CH2CHCCH* + O* → CHCHCCH* + OH* on Ru(10-15) by harmonic transition-state theory on RPBE//rev-vdW-DF2 => log10 k_fwd (s⁻¹ per site, unit coverages) at 200 °C -3.4, log10 k_fwd (s⁻¹ per site, unit coverages) at 300 °C -0.6, log10 k_fwd (s⁻¹ per site, unit coverages) at 400 °C 1.4, log10(k_rev/s⁻¹) at 300 °C, per site at unit coverages 1.4
reaction Al(CH3)3* → Al(CH3)2* + CH3* on Al/Ni-terminated NiAl(110) precovered with 7.5 CH3 per nm², 0.94 nm² cell by harmonic transition-state theory on rev-vdW-DF2 (remark: this method missed its lab check on clean surfaces' barriers; the barrier may be too high, as the path starts above the reactants' lowest state; the saddle has no imaginary mode on a rigid slab; may be too fast, as any rise to the separated fragments isn't counted) => log10 of the forward rate constant in s⁻¹ at 200 °C -2.6, log10 of the forward rate constant in s⁻¹ at 300 °C -0.4, log10 of the forward rate constant in s⁻¹ at 400 °C 1.1, log10(reaction probability per collision from the gas) at 300 °C, site blocking by the layer ignored -12.6
the reaction SiH3OH* → SiH2OH* + H* on Ru/Si-terminated CsCl-type RuSi(110) by harmonic transition-state theory on rev-vdW-DF2 (remark: this method missed its lab check on barriers; it probably has a faster way to split) => log10 of the forward rate constant in s⁻¹ at 200 °C 10.2, log10 of the forward rate constant in s⁻¹ at 300 °C 10.8, log10 of the forward rate constant in s⁻¹ at 400 °C 11.2, log10(k_rev/s⁻¹) at 300 °C, per site at unit coverages 10.4, log10 of the reactive uptake coefficient per gas-surface collision at T = 300 °C 0.0
cleavage of surface-bound acetylacetonate into adsorbed CH3C(O)CC(CH3)O and one hydrogen adatom on the (111) face of Ir, acac: acetylacetonate by harmonic transition-state theory on optB88-vdW//rev-vdW-DF2 (remark: the same calculation in rev-vdW-DF2 missed its lab check on barriers) => log10 of the forward rate constant in s⁻¹ at 200 °C 9.2, log10 of the forward rate constant in s⁻¹ at 300 °C 10.0, log10 of the forward rate constant in s⁻¹ at 400 °C 10.6, log10(k_rev/s⁻¹) at 300 °C, per site at unit coverages 5.1
the reaction Rh(C2H5)(PF3)2* → Rh(C2H4)(PF3)2* + H* on Rh(111) by harmonic transition-state theory on RPBE//rev-vdW-DF2 => log10 of the forward rate constant in s⁻¹ at 200 °C 4.5, log10 of the forward rate constant in s⁻¹ at 300 °C 5.8, log10 of the forward rate constant in s⁻¹ at 400 °C 6.8, log10(k_rev/s⁻¹) at 300 °C, per site at unit coverages 6.3
dissociation of adsorbed CH3CH2CH2CH3 into adsorbed CH3CH2CH2CH2 and H on Mo/Si-terminated tetragonal MoSi2(110) by harmonic transition-state theory on optB88-vdW//rev-vdW-DF2 (remark: the same calculation in rev-vdW-DF2 missed its lab check on barriers) => log10 of the forward rate constant in s⁻¹ at 200 °C 2.1, log10 of the forward rate constant in s⁻¹ at 300 °C 3.9, log10 of the forward rate constant in s⁻¹ at 400 °C 5.2, log10(k_rev/s⁻¹) at 300 °C, per site at unit coverages 5.7, log10 of the reactive uptake coefficient per gas-surface collision at T = 300 °C -7.0
reaction Al(CH3CH(CH2)CH3)(Me-amd)* → Al(Me-amd)* + CH3CH(CH2)CH3* on Al-terminated RuAl(100), Me-amd: N,N'-dimethylacetamidinate by harmonic transition-state theory on optB88-vdW//rev-vdW-DF2 (remark: the same calculation in rev-vdW-DF2 missed its lab check on barriers; the barrier may be far too high, as the path may not begin at the reactant's lowest pose) => log10 of the forward rate constant in s⁻¹ at 200 °C 0.0, log10 of the forward rate constant in s⁻¹ at 300 °C 2.5, log10 of the forward rate constant in s⁻¹ at 400 °C 4.2, log10(k_rev/s⁻¹) at 300 °C, per site at unit coverages 4.8
decomposition of adsorbed Rh(cyclo[CCHCHCHCH]) to an adsorbed rhodium atom and adsorbed cyclo[CCHCHCHCH] on the RhAl(110) surface terminated by both aluminum and rhodium by harmonic transition-state theory on optB88-vdW//rev-vdW-DF2 (remark: the same calculation in rev-vdW-DF2 missed its lab check on barriers; the saddle has no imaginary mode on a rigid slab) => log10 of the forward rate constant in s⁻¹ at 200 °C 6.8, log10 of the forward rate constant in s⁻¹ at 300 °C 7.9, log10 of the forward rate constant in s⁻¹ at 400 °C 8.7, log10(k_rev/s⁻¹) at 300 °C, per site at unit coverages 11.6
reaction Mo(CH2CHCH2)Cp(CO)2* → Mo(CH2CHCH2)(CO)2* + (Cp)* on Mo(110) precovered with 1.7 (Cp) per nm², 1.75 nm² cell by harmonic transition-state theory on RPBE//rev-vdW-DF2 (remark: an adsorbed state may be short-lived; a lower path may have been missed; only an estimate, as no saddle converged; may be too fast, as any rise to the separated fragments isn't counted; DFT didn't follow the whole path) => log10 of the forward rate constant in s⁻¹ at 200 °C -5.3, log10 of the forward rate constant in s⁻¹ at 300 °C -1.8, log10 of the forward rate constant in s⁻¹ at 400 °C 0.7
CH3N(CH)CH3* dissociation to CH3N(C)CH3* + H* at the (110) surface of tungsten by harmonic transition-state theory on r2SCAN+rVV10//rev-vdW-DF2 (remark: the same calculation in rev-vdW-DF2 missed its lab check on barriers) => log10 of the forward rate constant in s⁻¹ at 200 °C 10.1, log10 of the forward rate constant in s⁻¹ at 300 °C 10.7, log10 of the forward rate constant in s⁻¹ at 400 °C 11.1, log10(k_rev/s⁻¹) at 300 °C, per site at unit coverages 3.6
formation of TiCl3* and CH4* from Ti(CH3)Cl3* and H* on the Si-terminated (021) surface of C49-TiSi2 (lattice constants a < c < b) by harmonic transition-state theory on optB88-vdW//rev-vdW-DF2 (remark: the same calculation in rev-vdW-DF2 missed its lab check on barriers; a lower minimum lies just before the saddle; DFT didn't follow the whole path) => log10 k_fwd (s⁻¹ per site, unit coverages) at 200 °C 6.9, log10 k_fwd (s⁻¹ per site, unit coverages) at 300 °C 7.7, log10 k_fwd (s⁻¹ per site, unit coverages) at 400 °C 8.2
bond scission in TiCl2* yielding TiCl* + Cl* on Si-terminated TiSi(210) (axes chosen so that b < c < a) by harmonic transition-state theory on RPBE//rev-vdW-DF2 => log10 of the forward rate constant in s⁻¹ at 200 °C 2.2, log10 of the forward rate constant in s⁻¹ at 300 °C 4.1, log10 of the forward rate constant in s⁻¹ at 400 °C 5.4, log10(k_rev/s⁻¹) at 300 °C, per site at unit coverages 12.3
the reaction CpH* → (Cp)* + H* on Al-terminated γ-TiAl(110) by harmonic transition-state theory on rev-vdW-DF2 (remark: this method missed its lab check on barriers) => log10 of the forward rate constant in s⁻¹ at 200 °C 7.9, log10 of the forward rate constant in s⁻¹ at 300 °C 8.9, log10 of the forward rate constant in s⁻¹ at 400 °C 9.7, log10(k_rev/s⁻¹) at 300 °C, per site at unit coverages 2.5, log10 of the reactive uptake coefficient per gas-surface collision at T = 300 °C -2.6
CH2CH* dissociation to CH2C* + H* on the CoSi(100) surface exposing both Co and Si by harmonic transition-state theory on rev-vdW-DF2 (remark: this method missed its lab check on barriers) => log10 of the forward rate constant in s⁻¹ at 200 °C 1.8, log10 of the forward rate constant in s⁻¹ at 300 °C 3.8, log10 of the forward rate constant in s⁻¹ at 400 °C 5.2, log10(k_rev/s⁻¹) at 300 °C, per site at unit coverages 9.4
MoO(NH2)Cl3* + H* → MoO(NH2)Cl2* + HCl* on the Mo/N-terminated β-Mo2N(001) surface by harmonic transition-state theory on optB88-vdW//rev-vdW-DF2 (remark: the same calculation in rev-vdW-DF2 missed its lab check on barriers; close to its periodic image, so may depend on the cell's size; probably too high; only an estimate, as no saddle converged) => log10 k_fwd (s⁻¹ per site, unit coverages) at 200 °C 0.0, log10 k_fwd (s⁻¹ per site, unit coverages) at 300 °C 2.6, log10 k_fwd (s⁻¹ per site, unit coverages) at 400 °C 4.4, log10(k_rev/s⁻¹) at 300 °C, per site at unit coverages 11.4
Ta(CH2)(CH3)2Cl2* decomposition to Ta(CH3)2Cl2* and CH2* over the N-terminated (10-11) facet of epsilon-TaN by harmonic transition-state theory on RPBE//rev-vdW-DF2 => log10 of the forward rate constant in s⁻¹ at 200 °C 8.7, log10 of the forward rate constant in s⁻¹ at 300 °C 9.5, log10 of the forward rate constant in s⁻¹ at 400 °C 10.0, log10(k_rev/s⁻¹) at 300 °C, per site at unit coverages 6.7
the reaction HCO* → CO* + H* on Si-terminated IrSi(011) (axes b < a < c) by harmonic transition-state theory on r2SCAN+rVV10//rev-vdW-DF2 (remark: the same calculation in rev-vdW-DF2 missed its lab check on barriers) => log10 of the forward rate constant in s⁻¹ at 200 °C 2.8, log10 of the forward rate constant in s⁻¹ at 300 °C 4.7, log10 of the forward rate constant in s⁻¹ at 400 °C 6.1, log10(k_rev/s⁻¹) at 300 °C, per site at unit coverages 2.1
reaction Ti(N(CH3)2)Cp(NH)* → TiCp(NH)* + N(CH3)2* on N/Ti-terminated TiN(100) by harmonic transition-state theory on optB88-vdW//rev-vdW-DF2 (remark: the same calculation in rev-vdW-DF2 missed its lab check on barriers) => log10 of the forward rate constant in s⁻¹ at 200 °C -4.9, log10 of the forward rate constant in s⁻¹ at 300 °C -1.6, log10 of the forward rate constant in s⁻¹ at 400 °C 0.7, log10(k_rev/s⁻¹) at 300 °C, per site at unit coverages 7.2
the reaction Ni(iPr-dad)* → Ni* + iPr-dad* on Ni(111), iPr-dad: 1,4-diisopropyl-1,4-diazabutadiene by harmonic transition-state theory on rev-vdW-DF2 (remark: this method missed its lab check on barriers) => log10 of the forward rate constant in s⁻¹ at 200 °C 5.1, log10 of the forward rate constant in s⁻¹ at 300 °C 6.4, log10 of the forward rate constant in s⁻¹ at 400 °C 7.4, log10(k_rev/s⁻¹) at 300 °C, per site at unit coverages 9.8
Al(CH3)3* + TaBr5* -> Al(CH3)3Br* + TaBr4* on Al-terminated Al3Ta (110) by harmonic transition-state theory on RPBE//rev-vdW-DF2 (remark: close to its periodic image, so may depend on the cell's size; only an estimate, as no saddle converged; further bonds break past the saddle) => log10 k_fwd (s⁻¹ per site, unit coverages) at 200 °C 1.3, log10 k_fwd (s⁻¹ per site, unit coverages) at 300 °C 3.2, log10 k_fwd (s⁻¹ per site, unit coverages) at 400 °C 4.5, log10(k_rev/s⁻¹) at 300 °C, per site at unit coverages -6.7
bond scission in HfI3* yielding HfI2* + I* on Si-terminated HfSi(210) (axes chosen so that b < c < a) by harmonic transition-state theory on rev-vdW-DF2 (remark: this method missed its lab check on barriers) => log10 of the forward rate constant in s⁻¹ at 200 °C 6.9, log10 of the forward rate constant in s⁻¹ at 300 °C 7.8, log10 of the forward rate constant in s⁻¹ at 400 °C 8.5, log10(k_rev/s⁻¹) at 300 °C, per site at unit coverages 12.7